DFT results

We ran r2SCAN ΔSCF on r2SCAN+rVV10 geometries on a C atom (in C2H6N; bonded to 3 H and N; 4.6 Å above the adsorbate-free surface's top heavy atom; one of 2 alike) of reacted Sn(NMe2)4 (split into C7H21N3Sn (with CH3 from the slab, with no bond to the surface) and C2H6N (on Si)) on α-cristobalite SiO2(101) surface with 4.9 Si-CH3 groups per nm² (coverage 0.61 per nm²) (remark: not checked against measurements; other products may be lower) and found that its ΔBE(C 1s) relative to C bound to 3 H and N in TDMASn vapor is -0.02 eV, its C 1s core-electron binding-energy shift excluding final-state relaxation, relative to C coordinated by 3 H and N in gas-phase Sn(NMe₂)₄ is 0.48 eV and its final-state (screening) part of the C 1s shift (relative to C bonded to 3 H and N in gaseous Sn(NMe2)4) is -0.50 eV.